Task: estimate the r2SCAN ΔSCF on r2SCAN+rVV10 geometries result for a surface Zr atom (bonded to 6 O, and to O of the adsorbate; 1.7 Å below the adsorbate-free surface's top heavy atom) beside intact adsorbed EtOH on hydroxylated monoclinic ZrO₂ (1̄11) facet with 4.5 μ-OH groups per nm² (surface coverage 0.75 nm⁻²) (remark: its lab check passed, but had no case like this; a bond of the surface opens; less sure for a transition metal in a compound).
Answer: binding energy offset of the zirconium 3d5/2 photoemission peak from the substrate's own peak 0.04 eV, initial-state part of BE(Zr 3d5/2) − BE(substrate Zr 3d5/2) -0.04 eV and Zr 3d5/2 final-state shift vs. the substrate line 0.08 eV